Calculated properties

According to DFT-HSE06, an undercoordinated Si site (three C neighbors, one dangling bond) to which Cl has been added near the boundary between Al2O3 and 4H-SiC(0001) (0.9 Å into the 4H-SiC from interface 1, the Si face, (0001), of 4H-SiC against Al2O3) (remark: one site in one model; the site was built around H, so may be tight; a lower structure may be missing; not checked against measurements) has an energy required to remove the Cl atom to a free neutral atom at fixed defect charge 0 of 2.67 eV, an E_bind relative to an isolated Cl atom (Fermi energy at the 4H-SiC VBM, positive for exothermic binding) of 1.02 eV, a chlorine binding energy referenced to the isolated atom (Fermi energy at the center of the 4H-SiC bandgap, positive if favorable) of 2.58 eV and a binding energy relative to an isolated Cl atom with the Fermi level at the conduction band minimum of 4H-SiC (positive = bound) of 2.06 eV.
At the DFT-r2SCAN level, an In atom (bonded to 5 O; to 6 O without the defect; 2.36 Å from the defect) at an O vacancy (charge 0; the missing O was bonded to 3 In and 1 Ga; nearest metals In at 1.9 Å, In at 2.1 Å, In at 2.4 Å, Ga at 2.4 Å and Ga at 3.7 Å) in amorphous In-Ga-Zn oxide (In:Ga:Zn = 3:2:1) (remark: such values missed their lab check, which had only other elements; a learned potential made the glass; it may ionize in a larger cell) shows a ¹¹⁵In quadrupolar coupling constant C_Q of 232 MHz and an EFG asymmetry parameter η of 0.36.
At the r2SCAN+rVV10 level, a zero-bias junction of w-Ga0.67Sc0.33N(0001) with Ta-terminated TaC(111) on both sides (8 cation planes thick, ordered alloy with zigzag chains of the rarer cation, rock-salt TaC strained to fit the film, abrupt single-domain model, at the interface that the polarization points away from) (remark: not checked against measurements) shows an areal density of contacts between nitrogen in the film and tantalum in the electrode of 10.6 per nm², a minimum distance between N in the film and Ta in the electrode of 2.07 Å, an average N(film)–Ta(electrode) contact distance of 2.09 Å, an areal density of contacts between scandium in the film and tantalum in the electrode of 10.6 per nm², a minimum distance between Sc in the film and Ta in the electrode of 3.16 Å and an average Sc(film)–Ta(electrode) contact distance of 3.16 Å.
At the r2SCAN with half a core hole level, an O atom (neighbours Ga at 1.80 Å (which has 4 O), In at 2.08 Å (5 O), In at 2.11 Å (6 O)) in amorphous In-Ga-Zn oxide (In:Ga:Zn = 4:1:1) (defect-free, quenched sample 5, 1 eV broadening, energy scale calibrated to ZnO's measured peak) (remark: such values missed their lab check; a learned potential made the glass) shows an O K-edge absorption onset at a cross section of 0.25 Mb of 532.14 eV, a center of mass of the O K-edge XAS spectrum between 528 and 548 eV of 538.71 eV, a photon energy of the 1st of 2 absorption maxima at the oxygen K edge of 534.8 eV and an energy position of oxygen K-edge XANES peak 2 of 2 of 539.0 eV.
At the HSE06-D3(BJ)//r2SCAN+rVV10 level, the etch step (*Si)(*SiF)2SiF + NH3(g) → (*Si)(*SiF)2Si(NH2) + HF(g) (NH3 replacing F) on Si(110):F (1 F per top Si) (1.25 nm² cell) (remark: r2SCAN+rVV10 missed its lab check on barriers) shows an activation energy from the adsorbed state of 1.00 eV, a ΔE‡ measured from the separated reactants of 0.33 eV, a reverse barrier height (from an intermediate state) of 0.83 eV and an effective barrier (largest energy rise from an earlier to a later state along the pathway, including desorption) of 1.03 eV.
According to rev-vdW-DF2, adsorbed Al(CH3)2Cl on Me-amd-precovered (2.5 nm⁻²) Al/Sc-terminated Al3Sc(111) (2.03 nm² cell, Me-amd: N,N'-dimethylacetamidinate) (remark: this method missed its lab check on clean surfaces) has an adsorption energy, with more negative values meaning stronger binding of -1.20 eV.
According to r2SCAN+rVV10, a loss peak (mostly the scissor of NH2 bonded to Si) in the infrared difference spectrum (after less before, reacting groups only, field normal to the surface, 20 cm-1 line width) of the step N-H* + Hf(NMe2)4 → N-Hf(NMe2)3* + HNMe2 on β-Si3N4(10-10) surface terminated with 4.5 NH2 and 4.5 NH per nm² (1.3 nm² cell) (remark: not checked against measurements; the product may have lower forms) has a decrease in IR intensity per cell (single-line equivalent, matched by peak height) of 77 km/mol.
At the LAK on r2SCAN geometries level, a Zn atom (bonded to 4 O at 1.89 to 1.98 Å) in amorphous In-Zn oxide (In:Zn = 1:1) (defect-free, quenched sample 7) (remark: such values missed their lab check; a learned potential made the glass; the sign means little, as η is near 1) shows a ⁶⁷Zn NQCC (C_Q) of -13.2 MHz.
According to r2SCAN+rVV10, an N atom (bonded to 2 C and Hf; one of 2 alike) of intact adsorbed Hf(NEtMe)4 on pristine Ir(111) (coverage 0.63 per nm²) has a distance from N to its nearest bonded C neighbour of 1.45 Å, a maximum bond distance r_max(N–C) of 1.46 Å, a bonded N–Hf distance of 2.06 Å and a height above the topmost non-hydrogen atom of the adsorbate-free surface of 3.8 Å.
According to DFT-HSE06, a sulfur–boron defect pair (S_C–B_C) in diamond (carbon) (in its lowest form at each charge) has a (−/0) charge transition level above the VBM of 4.81 eV, a ∂(ε(0/-1) − E_VBM)/∂P of 5 meV/GPa and a pressure dependence of the (0/-1) level depth below E_C, d(E_C − E_T)/dP of 1 meV/GPa.
According to r2SCAN+rVV10 + transition-state theory with a kT/h prefactor, an O dangling bond (backed by one Al and one H) near the interface of amorphous Al2O3 on monolayer WSe2 (0.9 Å into the amorphous Al2O3 from interface 2, total charge 0, reaction: O-H → bare O + H on a nearby anion) (remark: one path at one site in one model; not checked against measurements) has a log₁₀ of the forward reaction rate (s⁻¹) including zero-point energy at 125 °C of 2.6 and a log₁₀ of the forward reaction rate (s⁻¹) including zero-point energy at 400 °C of 7.0.
According to RPBE ΔSCF on r2SCAN+rVV10 geometries, a surface Cu atom (bonded to 9 Cu, and to B of the adsorbate; level with the adsorbate-free surface's top heavy atom; one of 2 alike) beside the adsorbed product of the step BH3 → BH2* + H* on bare Cu(111) (coverage 1.14 per nm²) (remark: its lab check passed, but had no case like this; the product may have lower forms) has a BE(Cu 2p3/2) relative to the Fermi edge with single-line experimental calibration of 932.83 eV and a Cu 2p3/2 relative binding energy (substrate line set to zero) of 0.02 eV.
At the LAK on r2SCAN geometries level, an O atom (bonded to 4 In; 3.18 Å from the defect) at interstitial H (charge -1; as a hydroxyl; nearest metals In at 2.5 Å, In at 2.6 Å, In at 2.7 Å, Ga at 2.8 Å and Ga at 3.1 Å) in amorphous In-Ga oxide (In:Ga = 2:1) (remark: such values missed their lab check; a learned potential made the glass; metals trap two of the electrons, and in HSE06 such forms are almost never as stable as charge +1; includes a lasting rearrangement of the glass) shows an oxygen-17 quadrupolar coupling C_Q of 2.05 MHz.
At the DFT-r2SCAN level, an O atom (of a hydroxyl; neighbours Ga at 2.00 Å (which has 5 O), Ga at 2.14 Å (6 O), In at 2.32 Å (5 O); H at 0.987 Å; 0.99 Å from the defect) at interstitial H (charge -1; as a hydroxyl; nearest metals Ga at 2.5 Å, Ga at 2.5 Å, Ga at 2.5 Å, Ga at 2.6 Å and In at 2.8 Å) in a-In-Ga-O (cation ratio In:Ga = 1:2) (remark: such values missed their lab check; a learned potential made the glass; metals trap two of the electrons, and in HSE06 such forms are almost never as stable as charge +1; includes a lasting rearrangement of the glass) shows an oxygen-17 quadrupolar coupling C_Q of -4.00 MHz and an EFG asymmetry parameter η of 0.55.
At the DFT-HSE06 level, Au on Ga's site in wurtzite GaN (P63mc) (charge -1, spin 1/2, about C3v symmetry, nucleus: N with 4 Ga at 1.96 Å, 3.2 Å from the atom with the most spin) shows a N_p↑ − N_p↓ in the atom's PAW sphere of 0.009 electrons.
At the rev-vdW-DF2//r2SCAN+rVV10 level, the ligand transfer F* + HI → I* + HF, which hands I to a top Li atom (originally bonded to 5 F) on (100) LiF (1.18 nm² cell) (remark: not checked against measurements) shows an initial-state adsorption energy E_ads (negative values indicate binding) of -0.21 eV.
At the r2SCAN+rVV10 level, the reaction S-S + NH3 → S-NH2 + H-S of one molecule with one S-S bond in amorphous GeS2 network (at one 2.02 Å bond picked as typical, with the attacked S bonded to 1 S and 1 Ge, and the leaving S to 1 S and 1 Ge at an angle of 105° to the bond) (remark: a learned potential made the glass; the highest of 2 saddles) shows a change in zero-point energy from the isolated gas molecule and empty glass to the transition state of -0.06 eV.
At the level of a mean-field microkinetic model on RPBE//rev-vdW-DF2 (worse than guessing on published processes), thermal ALD of TiSi2 with Ti(C6H6)2 precursor followed by SiH2Cl2 co-reactant on TiSi2(021) (C49 phase, Si termination, a < c < b) (doses: 10 Pa for 2 s then 100 Pa for 10 s, with 5 s purges) (remark: this model missed its lab check; growth from the precursor alone may be false; the model has no sink for the precursor's carbon, so any that stays limits growth; some by-products' volatility is assumed; no growth of TiSi2; that may be false, as this functional puts deposition too far uphill) shows a net Si gain per ALD cycle at a substrate temperature of 400 °C of 0.00 atoms/nm² and a net Ti gain per ALD cycle at a substrate temperature of 400 °C of 0.00 atoms/nm².
At the DFT-r2SCAN level, a Zn atom (bonded to 4 O; 3.02 Å from the defect) at interstitial H (charge +1; as a hydroxyl; nearest metals Zn at 2.4 Å, Zn at 2.5 Å, Zn at 2.5 Å, Ga at 3.0 Å and Zn at 3.0 Å) in a-Ga-Zn-O (cation ratio Ga:Zn = 1:1) (remark: such values missed their lab check; a learned potential made the glass) shows a ⁶⁷Zn NQCC (C_Q) of 23.1 MHz and an EFG asymmetry parameter η of 0.24.
According to r2SCAN on HSE06 geometries, a tin–fluorine defect pair (Sn_Hf–F_O) in monoclinic hafnium(IV) oxide (P21/c, #14) (charge 0, spin 1/2, on the O site with 3 Hf at a mean 2.08 Å, about C1 symmetry, nucleus: O with 2 Hf at 2.04 to 2.06 Å and 1 Sn at 2.15 Å, 2.15 Å from the atom with the most spin) (remark: this charge is never the stable one; in a test radical the isotropic part was over 25% off the all-electron value) has a ¹⁷O hyperfine coupling (A_xx + A_yy + A_zz)/3 of -35.7 MHz and an axial component of the ¹⁷O hyperfine tensor, (A∥ − A_iso)/2 of -8.63 MHz.
At the rev-vdW-DF2//r2SCAN+rVV10 level, the ligand transfer F* + TiCl4 → Cl* + TiFCl3, which hands Cl to a top Sc atom (originally bonded to 5 F; already with 2 Cl in place of as many F) on 5-coordinated surface site of ScF3 (100) (1.62 nm² cell) (remark: not checked against measurements) shows an initial-state adsorption energy E_ads (negative values indicate binding) of -0.93 eV.
According to r2SCAN+rVV10, the reaction Ge-Se + HBr → Ge-Br + H-Se of one molecule with one Ge-Se bond in amorphous GeSe2 network (at one 2.36 Å bond picked as typical, with the attacked Ge bonded to 4 Se, and the leaving Se to 2 Ge at an angle of 102° to the bond) (remark: a learned potential made the glass) has a computed Γ-point band gap of the cell before the molecule is introduced of 1.29 eV, a computed supercell band gap at Γ with the unreacted molecule nearby of 1.24 eV, a computed Γ-point band gap of the cell at the transition state of 0.84 eV and a computed zone-center band gap of the reacted supercell of 1.34 eV.
At the DFT-HSE06 level, molybdenum on the gallium site in beta-gallium sesquioxide (C2/m, #12) (charge +1, spin 1, on the Ga site with 6 O at a mean 2.00 Å, about C1 symmetry, nucleus: O with 2 Ga at 1.84 to 1.96 Å and 1 Mo at 2.03 Å, 2.03 Å from the atom with the most spin) shows a ¹⁷O hyperfine coupling (A_xx + A_yy + A_zz)/3 of -1.94 MHz, an axial component of the ¹⁷O hyperfine tensor, (A∥ − A_iso)/2 of -3.78 MHz, an electric quadrupole interaction constant eQV_zz/h of O-17 of 4.74 MHz, an EFG asymmetry parameter η of 0.49, a Voronoi atomic spin population ρ of 0.092 electrons and a spin-up minus spin-down s occupation in the atom's PAW sphere of 0.001 electrons.
According to rev-vdW-DF2 on r2SCAN+rVV10 geometries, the reaction Sn-O + H2 → Sn-H + H-O of one molecule with one Sn-O bond in amorphous SnO2 network (lowest found in a search over such bonds) (remark: the same calculation in r2SCAN+rVV10 missed its lab check on reaction energies; a learned potential made the glass; the search is unsure in glasses with a metal; reducing the cations instead may be far more favourable; the attacked bond doesn't fully break) has an E(product) − E(empty glass) − E(free molecule) of -0.67 eV.